Computed values

orthorhombic ZrPdIn2 (space group #63), (010)-oriented surface, film thickness 10.4 Å by MS1 -> average DOS within approximately ±0.2 eV of the Fermi level 0.534 states/eV per atom